- the reaction CH3C(CH2)C(C)CH2* + O* → CH2C(C)C(CH2)CH2* + OH* on Ru(10-15): rev-vdW-DF2 (remark: this method missed its lab check; the barrier may be too low, as DFT didn't follow the whole path) reaction barrier referenced to the separately adsorbed reactants 1.69 eV
- step in which adsorbed CH3C(CH)O and adsorbed O react to give adsorbed CH3C(C)O and adsorbed OH on Mo(110): r2SCAN+rVV10//rev-vdW-DF2 (remark: the same calculation in rev-vdW-DF2 missed its lab check) reaction barrier referenced to the separately adsorbed reactants 1.33 eV